## tetragonal USbBi [P4/nmm]
GGA-PBEsol results
near-Fermi-level density of states (DOS, window half-width ≈ 0.4 eV): 2.249 states/eV per atom
maximum atom-resolved spin moment: 1.969 μ_B

## trigonal Ir9NbHf2 [P-3m1]
revTPSS results
calculated bandgap energy: 0.00 eV

## Zr3TaSi2 [Fmm2], Nb substituting for Ta, 1 in 6
r²SCAN results
near-Fermi-level density of states (DOS, window half-width ≈ 0.4 eV): 0.430 states/eV per atom

## monoclinic Al3Ga2InSb6 [Pm]
HISS results
calculated largest spacing between adjacent energy levels near the Fermi level: 1.663 eV
calculated HOMO-LUMO energy gap ΔE_HL: 1.663 eV

## triclinic RuTi6Si11 [P1], short dopant–dopant distance
r²SCAN+D3(BJ)-ATM results
remark: doubtful
pair interaction energy (negative = attractive): -0.385 eV

## Ag2Cu5Al5 [P3m1], Ni substituting for Ag (next to 9 Ag and 3 Cu), 1 in 8
HSE results
substitutional energy: 0.57 eV

## tetragonal AuNdSb2 [P4/nmm]
BEEF-vdW results
calculated bandgap energy: 0.00 eV

## monoclinic SnIn3Cu8 [Cm], neutral vacancy on the indium sublattice (next to 12 Cu, 1 In and 3 Sn), 36-atom supercell, referenced to the pure elements
BEEF-vdW results
remark: doubtful: it includes the strain energy of another functional's geometry
E_f: 0.05 eV

## monoclinic Al3Ga3InN7 [Cm]
r²SCAN results
m_h* (harmonic average over directions): 0.771 m0
formation energy referenced to the Imm2 phases of In4Al3N7 and Ga4Al3N7: 13.85 meV/atom

## tetragonal CdK2GeO4 [I-4]
r²SCAN results
average electron effective mass: 0.41 m0

## cubic antiperovskite ZnFe3C, gallium-on-zinc substitution, 1 in every 8 substituted
HSE results
remark: doubtful: the cells may differ in a second way, such as a distortion that only some of them made, so their differences needn't come from the stated change
substitutional energy: -1.29 eV

## triclinic magnesium titanate (100) [P-1], 15.1-Å-thick slab
HISS results
IP: 7.21 eV

## trigonal Ru6NbTa2Ti3 [P-3m1], neutral tantalum-on-ruthenium antisite defect (next to 4 Ta and 4 Ti), 36-atom host supercell
r²SCAN+D3(BJ)-ATM+SOC results
near-Fermi-level density of states (DOS, window half-width ≈ 0.4 eV): 0.747 states/eV per atom

## delafossite CoPdO2, gold-on-cobalt substitution, 1 in every 7 substituted
HSE results
remark: doubtful: it includes the strain energy of another functional's geometry
substitutional energy: 7.59 eV

## monoclinic Ga2In2S5Se (100) [C2], 9.3-Å-thick slab
HSE results
mean distance to the closest neighbouring atom: 2.295 Å
slab thickness between the outermost nuclei: 8.847 Å
shortest interatomic distance: 2.207 Å

## La6As3TeSe2 [P-1]
v2-sregTM results
near-Fermi-level density of states (DOS, window half-width ≈ 0.4 eV): 0.414 states/eV per atom